When Cu2WTe4 [I-42m] is calculated with HSE, the calculated band gap is 1.0 eV.
When KNaTa2O6 [Fm-3m] is calculated with HSE, the calculated band gap is 3.7 eV.
We ran HSE on Cs2SnF4 [Fmm2, orthorhombic] and found that its calculated band gap is 4.5 eV.
We ran HSE06+D3 on K2AlAsS [Pbam, orthorhombic] and found that its calculated band gap is 2.6 eV.
When Gd16VSi7O40 [P1, triclinic] is calculated with HSE, the calculated band gap is 3.1 eV.
When Ga7GeTcSi7O28 [P1, triclinic] is calculated with HSE, the calculated band gap is 3.2 eV.
When Ba16Ag15Sb15PH [Amm2] is calculated with r²SCANh, the calculated band gap is 0.7 eV.
We ran r²SCAN on Ni3In2Sn [P-6m2, hexagonal] and found that its calculated band gap is 0.0 eV.
We ran HSE on LiCl·H2O [Cmcm, orthorhombic] and found that its calculated band gap is 5.6 eV.
When ordered ZnSn0.5Si0.5N2 [Pc, monoclinic] is calculated with HSE, the calculated band gap is 2.9 eV.
We ran r²SCAN on Sc4SeS2 [R-3m, rhombohedral] and found that its calculated band gap is 0.0 eV.
We ran HSE on Sr3Cu2Al2O5Se2 [I4/mmm] and found that its calculated band gap is 2.4 eV.
We ran HSE on ZnSn2O5 [Cmcm] and found that its calculated band gap is 2.7 eV.
When GeMoO5 [P4/n, tetragonal] is calculated with HSE, the calculated band gap is 3.9 eV.
When Ra2P2S6 [P-1] is calculated with HSE, the calculated band gap is 3.8 eV.
We ran HSE on CsGaTi2O6 [Immm, orthorhombic] and found that its calculated band gap is 4.7 eV.
We ran HSE on ordered CdSiSb0.5As1.5 [C2, monoclinic] and found that its calculated band gap is 1.1 eV.
We ran HSE on ThTe2 [P-3m1, trigonal] and found that its calculated band gap is 2.0 eV.
When TlAsF6 [R-3, rhombohedral] is calculated with G0W0 with spin-orbit coupling, the calculated band gap is 8.8 eV.
When TlY5Al12N18 [Cm, monoclinic] is calculated with r²SCANh, the calculated band gap is 3.0 eV.
We ran r²SCAN+U on CrRhO3 [R-3, rhombohedral] and found that its calculated band gap is 1.9 eV.
We ran r²SCAN+U on Ca4V2O9 [P21/m, monoclinic] and found that its calculated band gap is 2.8 eV.
We ran HSE on SnTeO4F2 [P-421m, tetragonal] and found that its calculated band gap is 3.4 eV.
When ScClF2 [C2/m, monoclinic] is calculated with HSE06+D3, the calculated band gap is 5.8 eV.
We ran r²SCAN on Tl2Hf2O5 [P-1, triclinic] and found that its calculated band gap is 1.9 eV.
We ran r²SCAN+rVV10 on Ga12SbAs2P9 [Cm, monoclinic] and found that its calculated band gap is 0.9 eV.
When CuGaAl2Si2O10 [Pca21, orthorhombic] is calculated with HSE, the calculated band gap is 2.5 eV.
We ran G0W0 with spin-orbit coupling on ullmannite-type BiIrS and found that its calculated band gap is 1.1 eV.
When Li4BaZn [Pmma, orthorhombic] (spin-unpolarized) is calculated with r²SCAN, the calculated band gap is 0.0 eV.
We ran r²SCAN+rVV10 on Ac4Ga2PN5 [C2/c, monoclinic] and found that its calculated band gap is 1.4 eV.
When pyroxene-type BiGaO3 is calculated with r²SCAN+rVV10, the calculated band gap is 2.3 eV.
We ran r²SCAN on Na6(CO3)2S [P-1] and found that its calculated band gap is 2.9 eV.